Simulation summary

With HSE06 hybrid DFT, we obtain for a lithium atom occupying a zinc lattice site (LiZn) (site 3 of 3) in MgZn<sub>3</sub>S<sub>3</sub>Te (Pm) (Li doping level: 16.7%) a calculated occupied-unoccupied gap of 0.000 eV. With HSE06+D3, we obtain for a nanosheet of Bi<sub>2</sub>S<sub>2</sub>Se (R-3m) (2L) a mean NN distance of 2.787 Å, a thickness excluding van der Waals radii of 16.37 Å and an average layer spacing d<sub>avg</sub> of 9.645 Å. With r2SCAN meta-GGA, we obtain for a (1 1 0)-oriented TaMnFeSn surface (F-43m) (8.6 Å thick layer) an electron work function of 4.55 eV. Calculations on TiNbCo2Si2 (Cm) with DFT-LDA yield a density of states N(E) averaged over approximately E<sub>F</sub> ± 0.4 eV of 0.623 states/eV per atom. With DFT-LDA, we obtain for In<sub>4</sub>Ga (P-1) a density of states N(E) averaged over approximately E<sub>F</sub> ± 0.4 eV of 0.422 states/eV per atom. With DFT-LDA, we obtain for HfV<sub>8</sub>Mo<sub>3</sub> (P3m1) a density of states N(E) averaged over approximately E<sub>F</sub> ± 0.4 eV of 0.887 states/eV per atom. Calculations on Nb<sub>6</sub>CP<sub>2</sub> (C2/m) with DFT (PBEsol) yield a lowest zone-center optical phonon frequency (negative if imaginary) of 131.2 cm^-1. Calculations on a (1 0 0)-oriented RuAl<sub>3</sub> surface (P4<sub>2</sub>/mnm) (9.7 Å thick layer) with DFT (PBEsol) yield an electron work function of 4.15 eV.